Within PET-MAD-S 1.6 (machine-learned potential), the (100) surface plane of orthorhombic magnesium metasilicate perovskite (d_slab = 4.9 Å) is found to have a γ_surf of 1.28 J m-2.
Within DFT-LDA, the (110) surface of SrMg (space group Pm-3m) (17.8 Å film) (remark: doubtful: it includes the strain energy of another functional's geometry) is found to have a γ_surf of 0.56 J m-2.
As measured, HfC (phase not stated) has a mean surface energy of 2.13 J/m² (1723 K, multiphase equilibrium). Within DFT-LDA, the (001) surface of rock-salt HfC (space group Fm-3m) (16.1 Å film) (remark: doubtful: it includes the strain energy of another functional's geometry) is found to have a γ_surf of 2.13 J m-2.
The (001) surface of WTiO4 (space group P21/c) (9.9 Å film) was studied in r²SCAN (remark: doubtful: it includes the strain energy of another functional's geometry), where its γ_surf equals 0.86 J m-2.
The (100) surface plane of ordered Ga0.5Al0.5P (space group P-4m2) (d_slab = 17.3 Å) was studied in PET-OMat-S+D3(BJ) (machine-learned potential), where its γ_surf equals 1.10 J m-2.
The (10-11) surface plane of trinickel disulfide (space group R32) (d_slab = 4.1 Å) was studied in r²SCAN (remark: doubtful: it includes the strain energy of another functional's geometry), where its γ_surf equals 0.89 J m-2.
The (11-20) surface plane of potassium chromium disulfide (space group R-3m) (d_slab = 7.2 Å) was studied in r²SCAN, where its γ_surf equals 0.64 J m-2.
Within RPBE, the (010) surface of Sr2Si (space group Pnma) (5.1 Å film) (remark: doubtful: it includes the strain energy of another functional's geometry) is found to have a γ_surf of 0.53 J m-2.
The (11-20) surface of CoAgAs4 (space group R-3m) (6.3 Å film) was studied in GGA-PBE, where its γ_surf equals 0.37 J m-2.
Within GGA-PBEsol, the (11-20) surface plane of Pb4SnSe4Te (space group R3m) (d_slab = 6.5 Å) is found to have a γ_surf of 0.49 J m-2.
Experiment gives ZrC (Fm-3m) a mean surface energy of 0.9 J/m². Within PW91, the (110) surface of rock-salt ZrC (space group Fm-3m) (6.6 Å film) (remark: doubtful: it includes the strain energy of another functional's geometry) is found to have a γ_surf of 3.25 J m-2.
Within GGA-PBE, the (111) surface plane of Cu3Au-type ScIr3 (d_slab = 6.7 Å) (remark: doubtful: it includes the strain energy of another functional's geometry) is found to have a γ_surf of 2.25 J m-2.
The (001) surface of NaSbO2 (space group C2/c) (4.4 Å film) was studied in GGA-PBEsol, where its γ_surf equals 0.40 J m-2.
The (010) surface plane of In2AlP3 (space group Cc) (d_slab = 10.5 Å) was studied in DFT-LDA, where its γ_surf equals 0.78 J m-2.
Within PET-MAD-S 1.6 (machine-learned potential), the (111) surface of vacancy-ordered double perovskite Rb2SnBr6 (space group Fm-3m) (6.4 Å film) is found to have a γ_surf of 0.09 J m-2.
The (100) surface of Al3As2Sb (space group Imm2) (6.2 Å film) was studied in GGA-PBEsol, where its γ_surf equals 0.76 J m-2.
The (100) surface plane of PdPt (space group P4/nmm) (d_slab = 8.2 Å) was studied in PET-OMAD-S (machine-learned potential), where its γ_surf equals 2.05 J m-2.
The (11-20) surface plane of Ca2Y2CAs2 (space group P-6m2) (d_slab = 4.2 Å) was studied in DFT-LDA (remark: doubtful: it includes the strain energy of another functional's geometry), where its γ_surf equals 0.81 J m-2.
Within GGA-PBE, the (11-20) surface plane of ordered In0.6Ga0.4P0.4As0.6 (space group R3m) (d_slab = 8.4 Å) is found to have a γ_surf of 0.46 J m-2.
The (11-20) surface plane of ordered Ga0.5In0.5As0.5Sb0.5 (space group R3m) (d_slab = 4.4 Å) was studied in GGA-PBE, where its γ_surf equals 0.26 J m-2.
The (11-20) surface plane of HfWCN (space group P3m1) (d_slab = 5.9 Å) was studied in DFT-LDA (remark: doubtful: it includes the strain energy of another functional's geometry), where its γ_surf equals 3.37 J m-2.
The (100) surface plane of Sr2Pt2Cd (space group Immm) (d_slab = 4.5 Å) was studied in GGA-PBEsol, where its γ_surf equals 0.78 J m-2.
Within DFT-LDA, the (110) surface plane of chalcopyrite copper indium telluride (d_slab = 4.4 Å) (remark: doubtful: it includes the strain energy of another functional's geometry) is found to have a γ_surf of 0.41 J m-2.
Within GGA-PBE, the (100) surface of TiMoAl4 (space group P2/m) (6.1 Å film) is found to have a γ_surf of 1.65 J m-2.
The (100) surface plane of Nb2Mo3 (space group C2/m) (d_slab = 19.6 Å) was studied in PET-MAD-S 1.6 (machine-learned potential), where its γ_surf equals 2.89 J m-2.
The (11-20) surface plane of MnZn4Se5 (space group R3m) (d_slab = 8.2 Å) was studied in GGA-PBE, where its γ_surf equals 0.31 J m-2.
Within GGA-PBE, the (11-20) surface plane of ordered HgS0.6Te0.4 (space group R3m) (d_slab = 4.4 Å) is found to have a γ_surf of 0.04 J m-2.
The (010) surface plane of monoclinic lithium metazirconate (space group C2/c) (d_slab = 4.5 Å) was studied in rigid-ion Morse (force field), where its γ_surf equals 3.11 J m-2.
The (0001) surface plane of Nb3Te4 (space group P6_3/m) (d_slab = 9.1 Å) was studied in GGA-PBE, where its γ_surf equals 0.81 J m-2.
The (001) surface of Hf2NbN3 (space group Immm) (19.0 Å film) was studied in PET-OMat-S (machine-learned potential), where its γ_surf equals 2.27 J m-2.
When HAlO2 (boehmite, Cmcm) is measured, the mean surface energy is 0.5 J/m². The (010) surface plane of diaspore (HAlO2) (space group Pnma) (d_slab = 7.1 Å) was studied in DFT-LDA (remark: doubtful: it includes the strain energy of another functional's geometry), where its γ_surf equals 2.08 J m-2.
Within DFT-LDA, the (001) surface plane of pyrite-type platinum diphosphide (d_slab = 8.6 Å) (remark: doubtful: it includes the strain energy of another functional's geometry) is found to have a γ_surf of 1.91 J m-2.